- Nb(110) with 3.3×10¹⁴ cm⁻² Cl adsorbed on the terrace, etch step *NbOCl + *Cl → NbOCl2(g) (the Nb is an adatom, and takes Cl from the terrace), 1.23 nm² cell: transition-state theory on r2SCAN+rVV10 (remark: not checked against measurements; the products lie above the transition state) log10(k/s⁻¹) for barrier crossing at 25 °C 3.4, log10(k/s⁻¹) for barrier crossing at 250 °C 7.5, log10(k/s⁻¹) for barrier crossing at 600 °C 9.7
- diamond cubic Si (Fd-3m), B on Si's site next to interstitial Li, in its lowest form at each charge: DD-r2SCAN relaxation volume ΔV_rel of the 0 charge state -11.3 Å³, slope of the defect formation energy versus biaxial strain in the (001) plane (tensile positive) for charge state 0 88 meV/%, strain derivative of the defect formation energy for uniaxial stress along [110] (tensile strain positive), charge state 0, minimum over defect orientations 34 meV/%, strain derivative of the defect formation energy for uniaxial stress along [110] (tensile strain positive), charge state 0, maximum over defect orientations 49 meV/%
- YPdGa (Pnma), r2SCAN structure, axes b < a < c: HSE06 + Boltzmann transport with a constant mean free path (remark: the same calculation in r2SCAN missed its lab check) apparent carrier concentration from the magnitude of the mean Hall coefficient at 295 K 6.63 ×10²² cm⁻³, μH/λ at 295 K (mean free path λ in nm) 0.576 cm2/V·s
- gas-phase reaction Mo(PhEt)2 → Mo(cyclo[C(CH2)CHCHCHCHCH])(PhEt) + CH3, PhEt: ethylbenzene: RPBE//PBE0-D3(BJ) (remark: not checked against measurements) reaction enthalpy at 298 K 267.8 kJ mol⁻¹
- ordered In0.75Al0.25As (P-43m, No. 215), F incorporated on the As sublattice, an ordered alloy, with the pure elements as reservoirs: HSE (remark: not checked against measurements) formation energy with the Fermi level at midgap -2.03 eV, defect charge state q (EF at midgap) 2 e, energy of formation for net charge +2 with the electron chemical potential at the VBM -3.07 eV, energy of formation for net charge 0 with the electron chemical potential at the VBM -2.03 eV
- AlN(11-20) clean surface, reaction Zn (adatom) + Al (top layer) → Zn (top layer) + Al (adatom) (an adatom's exchange into the top layer), 1.07 nm² cell: transition-state theory on rev-vdW-DF2//r2SCAN+rVV10 (remark: not checked against measurements) log10(k/s⁻¹) at 1100 °C 2.8, log10(k/s⁻¹) at 1350 °C 4.3, log10(k/s⁻¹) at 1600 °C 5.5
- gaseous Rh(PF3)4, name: tetrakis(trifluorophosphine)rhodium: ωB97M-V//ωB97X-D3(BJ) positive-ion energy change on relaxing from the neutral's geometry -1.38 eV, ΔE for anion relaxation from the neutral equilibrium structure -1.05 eV
- gas-phase dissociation TiCpCl → TiCl + Cp: B2GP-PLYP-D3(BJ)//ωB97X-D3(BJ) (remark: not checked against measurements) bond dissociation energy (BDE) at 0 K 4.71 eV
- rutile TiO2 with 1 Ba for Ti and 1 O vacancy in 12 formula units, lowest arrangement found, stress-free, space group P1, the ideal rutile cell's axes a ≤ b, single domain at 0 K and fixed strain: r2SCAN+rVV10 with PBEsol's Born charges and ε∞ (remark: this method missed its lab check; the rutile cell is probably only metastable; the rutile cell is partly reconstructed; the rutile cell can't hold a distortion that may lower it; the cell is polar, so this may be a frozen ferroelectric's response; undoped rutile TiO2 comes out much too soft) min. principal dielectric constant (static) 52.1, intermediate principal static relative permittivity 59.7, largest principal zero-frequency dielectric constant 110
- MnP-type nickel monosilicide (Pnma, No. 62), W incorporated on the Ni sublattice: r²SCAN (remark: not checked against measurements) defect relaxation volume 9.5 Å³, slope of the defect formation energy versus biaxial strain in the (001) plane (tensile positive) -64 meV/%, strain coefficient of the formation energy for uniaxial stress along [100], tension positive -74 meV/%
- gas-phase reaction GeMe3(NEt2) → GeHMe3 + EtN=CHMe: r2SCAN-D4//PBE0-D3(BJ) (remark: not checked against measurements) reaction enthalpy at 298 K 76.7 kJ mol⁻¹
- a-InGaZnO4 at a low density of 5.53 g/cm³, O atom (of a hydroxyl; neighbours Ga at 1.86 Å (which has 4 O), Ga at 1.90 Å (4 O); H at 1.033 Å; 1.03 Å from the defect) at interstitial H (charge +1; as a hydroxyl; nearest metals Ga at 2.3 Å, Ga at 2.3 Å, Zn at 2.5 Å, In at 2.9 Å and In at 3.0 Å): LAK with a full core hole on r2SCAN geometries (remark: such values missed their lab check; a learned potential made the glass; includes a lasting rearrangement of the glass) defect-induced shift of the same atom's O K-edge onset 1.60 eV, O K-edge XAS centroid shift vs. the same atom in the defect-free structure 0.87 eV
- gas-phase ion-pair formation e⁻ + Si(OH)(OEt)2 → Si(OEt)2⁺ + OH⁻ + e⁻: B2GP-PLYP-D3(BJ)//ωB97X-D3(BJ) (remark: not checked against measurements) thermochemical reaction threshold ΔE(0 K) 9.85 eV
- Mg and W co-doped wurtzite GaN (6.25% and 2.08% of cation sites, respectively), stress-free, one quasi-random Ga44Mg3WN48 cell: DFT-LDA (remark: not checked against measurements) k_t² 2.2 %
- cleavage of the Si–C bond in Si(OSiH3)2(OH)-CH3, a molecular model of low-k organosilicate glass, by the HF2⁻ ion in water, 3 further explicit waters, etchant at 1 mol/L, associative path: PBE0-D3(BJ)/SMD//B3LYP-D4 (remark: this method missed its lab check; the change with temperature is unreliable) log10 of the Eyring rate constant per bond (s⁻¹) at 80 °C and 1 M etchant -13.0
- gaseous MgH⁻, singlet, anion of: magnesium monohydride: ωB97X-D3(BJ) R_Mg–H 1.882 angstrom
- OH-terminated amorphous Ta2O5 (4.7 OH nm⁻²), reaction C5H13O2Si* + H2 → C5H14O2Si + H* at a full inhibitor layer of trimethoxy(propyl)silane (bound by Si(nPr)(OMe)3 + H* → SiC5H13O2* + CH4O; 1.6 per nm²), 1.27 nm² cell: HSE06-D3(BJ)//r2SCAN+rVV10 (remark: r2SCAN+rVV10 missed its lab check on layers' densities and losses; one patch of a glass that a learned potential made; the slab has a lower form) transition-state energy relative to the adsorbed state 2.38 eV, TS energy relative to separated reactants 2.27 eV, energy of the adsorbed products relative to the separated reactants 1.27 eV, reaction energy from the separated reactants to the separated products 2.64 eV, energy required to desorb the gaseous product 1.37 eV
- Ir(111) with a quarter monolayer of O adsorbed at fcc hollows in a (2×2) pattern, F atom (bonded to Ir of the surface) of reacted CF2 (split into CF (on Ir and O) and F (on Ir)), coverage 0.98 per nm²: RPBE ΔSCF on r2SCAN+rVV10 geometries (remark: its lab check passed, but had no case like this; other products may be lower) F 1s core-level binding energy relative to EF (calibrated against one experimental peak) 682.01 eV
- Na and Al co-doped wurtzite ZnO (16.7% and 16.7% of cation sites, respectively), stress-free, one quasi-random Zn32Na8Al8O48 cell: GGA-PBEsol (remark: not checked against measurements; the gap is narrow, which makes responses unsure) piezoelectrically stiffened longitudinal sound velocity along the c axis 6.03 km s⁻¹
- OH-terminated amorphous HfO2 (6.7 OH nm⁻²), CF3COOH adsorbed, 1.19 nm² cell: ωB97M-V//r2SCAN+rVV10 (remark: not checked against measurements; one patch of a glass that a learned potential made) adsorption energy for molecular (undissociated) adsorption, negative if favorable -1.16 eV
- Cu atom dissolved interstitially in amorphous AlN, charge -1, Fermi level at mid-gap, mean over cells' lowest sites: DD-PBE0 on r2SCAN geometries (remark: not checked against measurements; a learned potential made the glass) solution energy relative to a free Cu atom -0.74 eV
- an isolated pair of neutral Cr and Ru atoms, lowest electronic state found, spin-unrestricted: scalar-relativistic MP2 (remark: less sure, as one determinant describes the pair poorly; unlike r2SCAN's) net number of unpaired spins at a separation of 1.4 Å 0.00, net number of unpaired spins at a separation of 1.5 Å 0.00, net number of unpaired spins at a separation of 1.6 Å 0.00, net number of unpaired spins at a separation of 1.8 Å 0.00
- NaTl-type LiZn: RPBE (remark: not checked against measurements) electron-phonon coupling constant λ 0.469, λtr 0.454, ω_log 14.7 meV
- hydroxylated (0001) surface of α-Al2O3 with a bridging OH density of 15.3 nm⁻², reaction O-H* + Ti(OiPr)4 → O-Ti(OiPr)3* + iPrOH (first ligand exchange), 1.37 nm² cell: rev-vdW-DF2//r2SCAN+rVV10 (remark: not checked against measurements) ΔE_ads before reaction (negative if bound) -1.41 eV, reaction energy from separated reactants to separated products -0.69 eV, ΔE_rxn from the separated reactants to the separated products, at the most favourable site found -1.07 eV, reaction energy ΔE, separated reactants → adsorbed products (before desorption) -1.54 eV, energy of desorption of the gaseous product 0.85 eV
- a single Rh adatom on Rh(111) with Pd in a quarter of its top layer: transition-state theory on r2SCAN+rVV10 with PBEsol's prefactor (remark: not checked against measurements; functionals disagree on its spin; the slab's magnetism may be an artefact; the added element's arrangement is assumed) adatom hop rate per path along the easy diffusion direction at 25 °C 5600 s⁻¹, adatom hop rate per path along the easy diffusion direction at 100 °C 300000 s⁻¹, adatom hop rate per path along the easy diffusion direction at 250 °C 2.9e+07 s⁻¹, adatom hop rate per path along the easy diffusion direction at 400 °C 3.6e+08 s⁻¹
- gaseous NbBr3⁻, anion of: niobium tribromide: ωB97M-V//ωB97X-D3(BJ) ground-state 2S + 1 value 4
- Al(MeCp)(CH3) adsorbed on Al/Sc-terminated Al3Sc(111): r2SCAN+rVV10//rev-vdW-DF2 (remark: the same calculation in rev-vdW-DF2 missed its lab check) formation energy relative to Al(s), CH4(g) and H2(g) 6.65 eV
- Ru(acac)3/Mo(110) (bare surface), coverage 0.65 per nm², intact: r2SCAN+rVV10 (remark: partly dissociated, with a bond stretched by over 18%; at best metastable, as a reacted form is lower in r2SCAN+rVV10) net QTAIM charge of the adsorbate -3.24 e, adsorbate-induced work-function shift, Δφ -1.35 eV, modulus of the adsorbate's Hirshfeld-projected spin magnetic moment 0.00 μB
- O on S's site in free-standing monolayer 1T-SnS2: HSE (remark: a lower bound, as the guest's own compounds aren't counted; not checked against measurements) neutral defect formation energy (Sn-rich, O from O2 gas) -1.93 eV, neutral defect formation energy (S-rich, O from O2 gas) -1.25 eV
- intact H2 molecule in the interstitial space of amorphous In–Ga–Zn oxide (In/Ga/Zn = 2/2/1): HSE06 (relaxed in HSE06) (remark: a learned potential made the glass; not checked against measurements) standard deviation σ over sites neighbouring voids of the smallest energy barrier for H2 to reach another site in one jump in the 0 charge state 0.26 eV, scatter (one standard deviation) among sites beside voids of the lowest single-step reaction barrier from H2 to one H on a metal atom and an OH group in charge state 0 0.30 eV
- reaction Mo((CH3)3CNH)N* → MoN* + (CH3)3CNH* on Mo/N-terminated β-Mo2N(001): RPBE//rev-vdW-DF2 (remark: no saddle, as the path falls straight to the products) activation energy along the proposed path, from the adsorbed reactant 1.24 eV
- 2D NbOCl2 (monolayer, NbOI2 prototype), at +2% biaxial strain, uniform polarization reversal at fixed lattice: r²SCAN (remark: not checked against measurements) switching barrier 98.44 meV per 8-atom cell